Calculated properties

DB_N (Si–N–Si site) in the vicinity of the SiO2-on-Si3N4 interface (4.4 Å from interface 1 on the amorphous Si3N4 side) was studied in TASK (remark: one site in one model; one charge is only metastable; the glass itself may hold the carrier; the same calculation in HSE06 missed its lab check), where its (+1/0) charge transition level above the a-Si3N4 VBM equals -0.31 eV.

the gas-phase dissociation Hf(NHMe)(OMe)3⁺ → Hf(OMe)3 + NHMe⁺ (rearranged) was studied in ωB97M-V//ωB97X-D3(BJ) (remark: not checked against measurements), where its ΔE_diss(0 K) equals 2.49 eV.

Within LAK ΔSCF on r2SCAN geometries, an O atom (neighbours Ga at 1.83 Å (which has 3 O), In at 2.06 Å (6 O), In at 2.13 Å (5 O); 2.73 Å from the defect) at an O vacancy holding two H (charge 0; as two H on metals; the missing O was bonded to 1 In, 1 Ga and 1 Zn; nearest metals Ga at 2.0 Å, Zn at 2.2 Å, In at 2.2 Å, Ga at 3.0 Å and Zn at 3.7 Å) in amorphous InGaZnO4 of low density (4.75 g/cm³) (remark: not checked against measurements; a learned potential made the glass) is found to have an O 1s core-level shift (CLS) from the mean O binding energy in the pristine film of -0.39 eV.

Within LAK on r2SCAN geometries, heavily niobium-doped SnO2 (P42/mnm) with 3.12% tin-site substitution (8.6×10²⁰ cm⁻³) (neutral dopants in a periodic supercell, undoped r2SCAN lattice parameters, without SOC) (remark: not checked against measurements; dopant states pin the Fermi level, so the carrier count is an estimate) is found to have an E_F − E_CBM of 0.522 eV.

Within RPBE, Si dangling bond back-bonded to two Si and one O near the SiO2/Si(001) interface (1.2 Å into the Si from interface 1, total charge 0, reaction: Si-H + H′2 → Si-H′ + HH′) (remark: one path at one site in one model; the same calculation in HSE06 missed its lab check) is found to have an energy of the initial state with respect to a lone neutral passivated site and a free H2 molecule of 0.09 eV, a saddle-point energy measured from the neutral passivated site and a gas-phase H2 molecule at infinite separation of 2.24 eV and an energy of the final configuration relative to an isolated uncharged passivated centre and one H2 molecule in vacuum of 0.90 eV.

Within r2SCAN + Landauer transport, the asymmetric 44.4° grain boundary (1 -11 5)/(-1 -1 1) (Σ21) in fcc Cu (remark: this method missed its lab check) is found to have an area-specific resistance of 0.206 fΩ m², a mean electron reflectance with the (1 -11 5) grain as the incident side of 20.3 %, a mean electron reflectance with the (-1 -1 1) grain as the incident side of 17.5 % and a Landauer–Büttiker conductance per unit area of 0.9195 ×10¹⁵ S/m².

Within RPBE on rescaled rev-vdW-DF2 geometries, Sb in place of one Si atom in the top plane of the Si-terminated tetragonal MoSi2(112) surface (remark: the same calculation in rev-vdW-DF2 missed its lab check on pure metals) is found to have a formation energy of substitutional Sb at the Si site relative to SbH3(g) − 3/2 H2(g) and Si(s) of -1.71 eV and an E_seg (vs. equivalent site 4.4 Å deep, negative when this site is preferred) of -2.54 eV.

gaseous CoBr2 (name: cobalt dibromide) was studied in B2GP-PLYP-D3(BJ)//ωB97X-D3(BJ) (remark: not checked against measurements; a ground state's spin is unsure), where its adiabatic IP equals 10.04 eV.

the bond-breaking step that turns adsorbed Ti(NH2)Cl4 into adsorbed Ti(NH)Cl4 plus hydrogen adatom on N/Ti-terminated TiN(100) was studied in rev-vdW-DF2, where its transition-state N–H bond length for the bond being broken equals 1.42 Å, its rigid-slab imaginary frequency at the first-order saddle point, given as a positive number equals 1374 cm^-1, its Bader charge on the adsorbate in the transition state (net) equals -1.06 e and its ZPE difference between transition state and initial state equals -0.16 eV.

Within r2SCAN+rVV10 with HSE06 band edges, the point defect La_Zn in zinc telluride (ZnTe) (at the chemical-potential limit giving the lowest formation energy, Δμ(La) = -3.13 eV, Δμ(Zn) = -0.03 eV (elemental references)) (remark: not checked against measurements) is found to have a ΔE_f(q = +1) with the Fermi energy at the VBM of 0.98 eV and an energy of defect formation with the Fermi level at the gap centre of 2.14 eV.

Within PBEsol on rescaled r2SCAN geometries, the point defect C_i in ruthenium metal (Ru) (P63/mmc) (preferred site, C with 6 Ru nearest neighbors, CH4 as C source and H2 as by-product) (remark: the same calculation in r2SCAN missed its lab check on heats of solution) is found to have an energy of solution ΔE_sol (ZPE not included) of 2.89 eV and a ZPE-corrected solution energy (ZPE from r2SCAN) of 2.35 eV.

Within LC-ωPBE-D3(BJ)/SMD//B3LYP-D4, the aqueous cleavage of the Si-N bond of Si(NH2)2F-NHSiH3 (a cluster model of silicon nitride) by acid hydrolysis with H3O⁺ (no further explicit waters, etchant at 1 mol/L, associative path) (remark: this method missed its lab check; the change with temperature is unreliable; probably overstates the barrier, as another protonated group would leave first; a lower path may exist; with so few waters the separated reactants lie too high, so the etchant seems too reactive; ωB97M-V's Si-N barriers are far below those from measured etch rates) is found to have a log10 of the per-bond transition state theory rate in s⁻¹ at 80 °C in 1 M etchant of -6.5 and a log10 of the per-bond transition state theory rate in s⁻¹ at 160 °C in 1 M etchant of -2.9.

Within rev-vdW-DF2 on r2SCAN+rVV10 geometries, single vanadium atom on free-standing monolayer 1H-MoS2 with O in place of both S atoms of one column (remark: the same calculation in r2SCAN+rVV10 missed its lab check; a lower state that displaces an atom of the sheet isn't counted) is found to have a depth of the deepest binding site below the free-atom energy (positive if bound) of 2.94 eV and a most favourable site energy, adatom on the perfect sheet taken as zero of -0.28 eV.

Within optB88-vdW//r2SCAN+rVV10, the reaction Mo(NMe2)4 → Mo(NMe2)3* + NMe2* (opening one of the surface's Si-Si bonds; Mo(NMe2)4 = tetrakis(dimethylamido)molybdenum) on H-capped silicon (100)-(2×1) surface, one H on each atom of the dimers (1.18 nm² of surface per supercell) (remark: not checked against measurements) is found to have an E(adsorbed products) − E(separated reactants) of -0.73 eV.

A Zn atom (bonded to 4 O; to 5 O without the defect; 3.58 Å from the defect) at an O vacancy holding two H (charge 0; as two H on metals; the missing O was bonded to 1 In, 1 Ga and 2 Zn; nearest metals Zn at 1.9 Å, Ga at 1.9 Å, Zn at 2.2 Å, In at 2.8 Å and Ga at 3.4 Å) in amorphous In-Ga-Zn oxide (In:Ga:Zn = 3:1:2) was studied in DFT-r2SCAN (remark: such values missed their lab check; a learned potential made the glass), where its QCC C_Q for Zn-67 equals 16.7 MHz and its electric field gradient asymmetry parameter equals 0.66.

the breaking of the Si-N bond by F⁻(aq) in silicon nitride modeled as the cluster Si(NH2)2F-NHSiH3 (associative pathway, 3 additional explicit waters, etchant concentration 1 mol/L) was studied in ωB97M-V/C-PCM//B3LYP-D4 (remark: this method missed its lab check), where its relative Gibbs energy of intermediate 3 (adduct, 25 °C, separated reactants = 0) equals 33.8 kJ/mol, its G_rel of the 4th TS (H transfer, 25 °C, zero at separated reactants) equals 55.4 kJ/mol, its free energy of the adduct INT4 relative to the isolated reactants at 25 °C equals 57.3 kJ/mol, its Gibbs free energy of the fifth transition state (Si–N bond cleavage) relative to the separated reactants at 25 °C equals 64.3 kJ/mol and its free energy of the product complex with respect to the isolated reactants at 25 °C equals -12.4 kJ/mol.